Ag2NiSn in Fm-3m, at 3 GPa
functional: DFT-LDA
near-Fermi-level density of states (DOS, window half-width ≈ 0.2 eV): 0.467 states/eV per atom
mean magnitude of the group velocity on the Fermi surface: 6.964 10⁵ m/s

ordered Hf0.25Zr0.75N in Cmmm, +1.6% (010) biaxial strain
functional: r2SCAN meta-GGA
near-Fermi-level density of states (DOS, window half-width ≈ 0.2 eV): 0.340 states/eV per atom

sulfur in R-3m
functional: DFT-LDA
near-Fermi-level density of states (DOS, window half-width ≈ 0.2 eV): 0.441 states/eV per atom
mean magnitude of the group velocity on the Fermi surface: 15.00 10⁵ m/s

MnCoB2 in Pmn21
functional: WC
near-Fermi-level density of states (DOS, window half-width ≈ 0.2 eV): 0.490 states/eV per atom
spin polarization P close to the Fermi level: -46.76 %
largest on-site spin moment: 1.734 Bohr magnetons

gold in Fm-3m
functional: DFT (PBEsol)
near-Fermi-level density of states (DOS, window half-width ≈ 0.2 eV): 0.282 states/eV per atom
mean magnitude of the group velocity on the Fermi surface: 13.42 10⁵ m/s
Voigt–Reuss–Hill shear modulus: 25.10 GPa
E_VRH: 71.91 GPa
elastic modulus C11: 195.9 GPa
elastic modulus C12: 168.1 GPa
expt.: shear modulus = 28 GPa (fcc, 293 K), Young's modulus = 74.5 GPa (electrodeposit), C11 = 191 GPa (cubic, single crystal, 298 K, adiabatic), C12 = 163.1 GPa (fcc, 300 K)

IrFeCoSi in F-43m
functional: revPBE
near-Fermi-level density of states (DOS, window half-width ≈ 0.2 eV): 1.039 states/eV per atom
mean magnitude of the group velocity on the Fermi surface: 2.479 10⁵ m/s
spin polarization P close to the Fermi level: -61.34 %
largest on-site spin moment: 2.812 Bohr magnetons

CSi3 in R3m, +2.4% (0001) biaxial strain
functional: DFT (PBEsol)
near-Fermi-level density of states (DOS, window half-width ≈ 0.2 eV): 0.196 states/eV per atom
mean magnitude of the group velocity on the Fermi surface: 6.700 10⁵ m/s
mean in-plane stress σ∥ (positive = tensile): 1.980 GPa

Pb2CoZnO4 in P4/mmm
functional: DFT (PBEsol)
near-Fermi-level density of states (DOS, window half-width ≈ 0.2 eV): 0.496 states/eV per atom
spin polarization P close to the Fermi level: -70.30 %
largest on-site spin moment: 1.803 Bohr magnetons